DFT results

## β-Si3N4(0001) with 6.0 Si-H and 6.0 NH per nm², reaction aniline → NHPh* + H* (by N-H scission, opening one of the surface's Si-N bonds), 1.50 nm² cell
HSE06-D3(BJ)//r²SCAN+rVV10 results
remark: r2SCAN+rVV10 missed its lab check on barriers
activation barrier (from the adsorbed state): 2.02 eV
transition-state energy (relative to the separated reactants): 1.27 eV

## polar Pca2₁ HfO$_{2}$ containing Ni on 3.12% of cation sites together with compensating O-site vacancies on 1.56% of O sites, stress-free, one Hf$_{31}$NiO$_{63}$ SQS, most favourable unconstrained ferroelectric reversal path identified in a cell of 32 f.u.
r²SCAN+rVV10 results
volume per cation site (at the transition state): 32.81 Å³
computed band gap (at the transition state): 2.56 eV

## bixbyite In2O3 (space group Ia-3), S on O's site, charge +3, spin 1/2, about C1 symmetry, nucleus: In with 5 O at 2.07 to 2.25 Å and 1 S at 2.63 Å, 2.63 Å from the atom with the most spin
HSE06 results
remark: this charge is never the stable one; the isotropic part lacks core polarization
principal ¹¹⁵In hyperfine value (smallest in size): -88.1 MHz
principal ¹¹⁵In hyperfine value (middle in size): -94.3 MHz
principal ¹¹⁵In hyperfine value (largest in size): -99.4 MHz

## amorphous Ga-Zn oxide (Ga:Zn = 1:5), O atom (neighbours Ga at 1.85 Å (which has 4 O), Zn at 1.96 Å (3 O), Zn at 2.09 Å (5 O), Zn at 2.13 Å (4 O); 3.35 Å from the defect) at an O vacancy (charge +1; the missing O was bonded to 4 Zn; nearest metals Zn at 1.8 Å, Zn at 1.9 Å, Zn at 2.0 Å, Zn at 2.4 Å and Zn at 3.1 Å)
HSE06 on r²SCAN geometries results
remark: a learned potential made the glass; this form is never the stable one in HSE06
net s spin on the atom (in its PAW sphere): 0.005 electrons
net p spin on the atom (in its PAW sphere): 0.043 electrons

## amorphous HfO2 with 6.7 OH per nm², reaction [C2H2N3]* + Hf(NMe2)4 → NMe2* + [C2H2N3]Hf(NMe2)3* (Hf(NMe2)4 = tetrakis(dimethylamido)hafnium) at a full inhibitor layer of 1,2,4-triazole (bound by triazole + OH* → C2H2N3* + H2O; 4.2 per nm²), less one molecule per cell,, 1.19 nm² cell
r²SCAN+rVV10 results
remark: not checked against measurements; from a constrained structure, not a true saddle; one patch of a glass that a learned potential made
transition-state energy (relative to the separated reactants): -0.03 eV
activation barrier (from the adsorbed state): 1.20 eV

## cyclo[CH$_{2}$CHCHCHCHCH](ads) on RuAl(100), Al-terminated
r²SCAN+rVV10//rev-vdW-DF2 results
remark: the same calculation in rev-vdW-DF2 missed its lab check
formation energy (against CH4(g) and H2(g)): 6.19 eV

## D022 Al3Hf(112) with 7.8 O atoms per nm², deposited at random and annealed, mean of 2 samples, 116 Å² surface cell
PBEsol with spin–orbit coupling + Boltzmann transport results
remark: the same calculation in r2SCAN missed its lab check on pure metals
diffuseness 1 - p of electron scattering (share of drift momentum lost, 0 if specular): 0.928
added resistivity times thickness per surface of a thick film (averaged over current directions): 24.80 μΩ cm nm
added resistivity times thickness per surface of a thick film (current along [11-1]): 29.55 μΩ cm nm
added resistivity times thickness per surface of a thick film (current along [1-10]): 20.06 μΩ cm nm

## N-transfer step from adsorbed NH$_{2}$N to the Ir(211) surface, NH$_{2}$N* → NH$_{2}$* + N*
harmonic transition-state theory on r²SCAN+rVV10//rev-vdW-DF2 results
remark: the same calculation in rev-vdW-DF2 missed its lab check on barriers
log10 of the forward rate constant in s⁻¹ (200 °C): 6.1
log10 of the forward rate constant in s⁻¹ (300 °C): 7.2
log10 of the forward rate constant in s⁻¹ (400 °C): 7.9
log10 of the backward rate constant in s⁻¹ (300 °C, per site at unit coverages): -7.8

## δ-Pd2Al3 (space group P-3m1), r2SCAN structure
LAK + Boltzmann transport with a constant mean free path results
remark: the same calculation in r2SCAN missed its lab check
ordinary weak-field Hall coefficient at 295 K (negative if electron-like) (field along a): 2.12 ×10⁻¹⁰ m³/C
ordinary weak-field Hall coefficient at 295 K (negative if electron-like) (field along c): 3.47 ×10⁻¹⁰ m³/C
ordinary weak-field Hall coefficient at 295 K (negative if electron-like) (averaged over directions): 2.57 ×10⁻¹⁰ m³/C

## the aqueous cleavage of the Si-Si bond of Si(SiH3)(OH)F-SiH3 (a cluster model of silicon) by OH⁻, 3 further explicit waters, etchant at 1 mol/L, associative path
ωB97M-V/C-PCM//B3LYP-D4 results
remark: this method missed its lab check
Gibbs energy barrier at 25 °C (largest rise from the reactants or any minimum reached first): 36.8 kJ/mol
log10 of the Eyring rate per bond in s⁻¹ (25 °C, 1 mol/L of etchant): 6.3

## hydrogenated amorphous silicon carbon nitride (SiCN:H) with 21 at.% H (model composition Si$_{46}$N$_{32}$C$_{26}$H$_{28}$), reaction Si-N + HF → Si-F + H-N of one molecule with one Si-N bond, one representative scissile bond of 1.79 Å making angles of 116° and 120° at N, first shells: 3 N and 1 C around the attacked Si, 3 Si around the leaving N
r²SCAN on r²SCAN+rVV10 geometries results
remark: the same calculation in r2SCAN+rVV10 missed its lab check on reaction energies; the glass is a bond-switching model; this glass's gap and easiest reactions may be those of defects; the attacked bond doesn't fully break
reaction energy (from the free gas and the empty glass, negative if favourable): -0.09 eV

## perovskite-phase CaHfO$_{3}$, P21/m film in (001) orientation, strained -1% along both in-plane directions
r²SCAN+rVV10 results
remark: not checked against measurements
effective coordination number of Hf: 6
largest displacement of Hf from its ideal site: 0.00 Å
largest displacement of O from its ideal site: 0.64 Å

## wurtzite AlN with Mg on 16.7% of the cation sites and Si on 16.7% of the cation sites, (0001) film at +1% biaxial strain, one quasi-random Al32Mg8Si8N48 cell
r²SCAN+rVV10 results
mean Born effective charge of N (perpendicular to c): -2.52 e
mean Born effective charge of N (along c): -2.67 e

## gas-phase dissociative ionization e⁻ + PHMe2 → PMe2⁺ + H + 2 e⁻
ωB97M-V//ωB97X-D3(BJ) results
remark: not checked against measurements
thermochemical threshold energy at 0 K: 11.16 eV

## clean Si-Co-Si trilayer-terminated CoSi$_{2}$(111), surface Si atom (bonded to 3 Co and 2 Si, and to Cl of the adsorbate; level with the adsorbate-free surface's top heavy atom; one of 2 alike) beside reacted SiCl4 (split into Cl2Si (on Co) and 2 × Cl (on Co and Si)), adsorbed at a surface density of 0.91 × 10¹⁴ per cm²
r²SCAN on r²SCAN+rVV10 geometries results
remark: other products may be lower
Bader charge of Si (ground state): 0.92 e
Bader charge of Si (with the core hole, counting its charge): -0.07 e

## (110) surface of molybdenum with a 2×1 superstructure of oxygen in threefold hollows at half-monolayer coverage, B atom (bonded to 3 F, and to O of the surface) of intact adsorbed BF3, adsorbed at a surface density of 0.89 × 10¹⁴ per cm²
PBEsol ΔSCF on r²SCAN+rVV10 geometries results
remark: its lab check passed, but had no case like this
core-level B 1s binding energy (from the Fermi level, calibrated to one measured line): 193.58 eV

## gas-phase dissociative electron attachment e⁻ + InH2(NMe2) → InH2 + NMe2⁻
CCSD(T)//ωB97X-D3(BJ) results
remark: not checked against measurements
thermochemical threshold energy at 0 K: 2.30 eV

## an O vacancy in a stack of monoclinic HfO2(010) between TiN(001) electrodes with 7.5 more O per nm², 4.6 Å from the electrode's outer plane at interface 1, in the monoclinic HfO2, at a site bonded to 4 Hf, 9.4×10¹³ per cm²
r2SCAN results
remark: one site in one model; only metastable here
charge state at the electrode's Fermi level: 1 e
number of Bader electrons that the electrode gains from the defect: 0.36
shortest distance across the vacancy, Hf-Hf: 3.36 Å

## bare GaN(10-10), etch step *Ga + *NH2 + HCl(g) → *Ga-Cl + NH3(g) (HCl turning NH2 into NH3; once the site has reacted with 2 HCl), 0.99 nm² cell
r²SCAN+rVV10 results
change in the cell's outward dipole (after the step, with any gaseous product gone, from the surface before the step): -0.21 e Å

## fluorinated ZnO(10$\bar{1}$0) (wurtzite, rearranged, with F) following O → 2 F substitution at 1.5 sites/nm², removal of one surface atom as ZnF2(g), 1.34 nm² surface cell
RPBE//r²SCAN+rVV10 results
remark: not checked against measurements; a rebuilt layer, which a real surface needn't reach; an upper bound
removal energy (at the easiest site found, with any ligands taken from the surface): 1.75 eV

## C$_{2}$F$_{4}$ adsorbed on hydroxylated α-cristobalite SiO$_{2}$(101) with 4.9 single Si–OH groups per nm², adsorbed as the whole molecule, 0.61 per square nanometre
r²SCAN+rVV10 results
remark: at best metastable, as a reacted form is lower in r2SCAN+rVV10
deformation energy of the surface: 0.02 eV
deformation energy of the adsorbate: 0.00 eV
interaction energy of the deformed adsorbate and surface: -0.37 eV
nonlocal dispersion term of the adsorption energy: -0.20 eV
zero-point energy change on adsorption: 0.02 eV
highest harmonic wavenumber of the adsorbate: 1902 cm-1

## HfZrO4 (space group Pc), La on Zr's site, polar orthorhombic phase, Hf and Zr in alternate (001) planes, charge +1, spin 1, about C1 symmetry, nucleus: O with 1 O at 2.08 Å, 2 Hf at 2.20 to 2.31 Å and 2 Zr at 2.22 to 2.27 Å, 6.4 Å from the atom with the most spin
r²SCAN on HSE06 geometries results
remark: a lower, rearranged state exists; the defect's images may have set the spin's place; in a test radical the isotropic part was over 25% off the all-electron value
isotropic ¹⁷O hyperfine coupling a: -42.5 MHz
axial ¹⁷O hyperfine coupling b (A∥ = a + 2b): -30.7 MHz

## 3C-SiC (space group F$\bar{4}$3m, cubic), substitutional O impurity at the C site (O$_{C}$)
r2SCAN results
unpaired electrons (charge +2): 0.0
unpaired electrons (charge +1): 1
local moment on the O atom (charge +1, in its PAW sphere): 0.02 μB

## amorphous multicomponent oxide with In, Ga and Zn cations in a mole ratio of 4:1:1, O atom (of a hydroxyl; neighbours In at 2.12 Å (which has 6 O), In at 2.27 Å (4 O), In at 2.48 Å (6 O); H at 0.987 Å; 0.99 Å from the defect) at interstitial H (charge -1; as a hydroxyl; nearest metals In at 2.3 Å, Zn at 2.4 Å, In at 2.5 Å, Zn at 2.5 Å and In at 2.7 Å)
LAK on r²SCAN geometries results
remark: such values missed their lab check; a learned potential made the glass; it may ionize in a larger cell; metals trap two of the electrons, and in HSE06 such forms are almost never as stable as charge +1; the sign means little, as η is near 1
quadrupole coupling C_Q of ¹⁷O: -4.70 MHz
field-gradient asymmetry η: 0.81